Compound  Space group  System  Theory  Remark  Result
wurtzite GaN  P63mc  Be on Ga's site next to F on N's site, charge -1, C1 but nearly Cs symmetry, local vibrational mode: the 2nd highest of 4, in a phonon gap  r²SCAN  its lab check passed, but had no case like this  harmonic wavenumber 479 cm-1
α-cristobalite SiO2(101) with 4.9 single silanols per nm²  -  band of the O-H stretch of OH bonded to Si (2 modes per cell) at the reacting site after the step Hf-O-H* + HfCl4 → Hf-O-HfCl3* + HCl (earlier: HfCl4 binds at O-H and loses Cl as HCl, then H2O replaces the grafted group's Cl with OH, releasing HCl (three times)), 1.6 nm² cell  GGA-PBEsol  such values missed their lab check in r2SCAN+rVV10; the product may have lower forms  harmonic wavenumber (intensity-weighted mean) 3636 cm-1
hydroxyl-terminated monoclinic HfO2(-111) with 2.3 terminal and 2.3 bridged OH per nm²  -  band of the symmetric C-H stretch of CH3 bonded to C (one mode per cell) at the reacting site after the step O-H* + AlEt3 → O-AlEt2* + C2H6, 1.3 nm² cell  rev-vdW-DF2  such values missed their lab check in r2SCAN+rVV10; the product may have lower forms  harmonic wavenumber 2898 cm-1
(0001)-oriented β-Si3N4 with 6.0 NH2 and 6.0 NH surface species per nm²  -  band of the symmetric C-H stretch of CH3 bonded to C (one mode per cell) at the reacting site after the step N-H* + Ru(EtCp)(dmpd) → N-Ru(EtCp)* + Hdmpd (dmpd = 2,4-dimethylpentadienyl), 1.5 nm² cell  r2SCAN+rVV10  such values missed their lab check in r2SCAN+rVV10; the product may have lower forms  harmonic wavenumber 3012 cm-1; anharmonic wavenumber (Morse estimate) 2885 cm-1; harmonic wavenumber with D in place of H 2164 cm-1
clean Mo(110)  -  band of the C-H stretch of CH bonded to two C and two Mo (4 modes per cell) at the reacting site after the step RuCp2 → Ru(C5H5)* + C5H5*, 1.1 nm² cell  r2SCAN+rVV10  such values missed their lab check in r2SCAN+rVV10; the product may have lower forms  harmonic wavenumber (intensity-weighted mean) 3127 cm-1; anharmonic wavenumber (Morse estimate) 2994 cm-1; harmonic wavenumber with D in place of H 2305 cm-1
clean Ru(0001)  -  band of the in-plane vibration of H bonded to three Ru (the higher in wavenumber of 2 such; 6 modes per cell) at the reacting site after the step SiH2* → SiH* + H* (earlier: SiH4 dissociates at its bond to H, then the fragment gives H to the face), 1.0 nm² cell  GGA-PBEsol  such values missed their lab check in r2SCAN+rVV10; one H had left the Si atom beforehand, which the equation doesn't show; the product may have lower forms  harmonic wavenumber (intensity-weighted mean) 840 cm-1
otherwise hydrogen-terminated Si(110) surface  -  band of the Si-Si stretch of SiH3 bonded to Si (mixed with the Ge-Si stretch of SiH2 bonded to Ge and Si; one mode per cell) at the reacting site after the step Si2H6(g) → Si2H5* + H* (at two bonded surface atoms (bare Si and bare Ge)), 1.3 nm² cell  GGA-PBEsol  the product may have lower forms  harmonic wavenumber 437 cm-1
InP  -  Sn on the In site neighboring the H interstitial (Sn_In–H_i), charge 0, C3v symmetry, local vibrational mode: the 3rd highest of 4, mostly of atoms other than the defect's H, 2-fold degenerate  PBEsol at r2SCAN's lattice  may lie within the host's longitudinal optical band  harmonic wavenumber (64-site cell, one k-point) 341 cm-1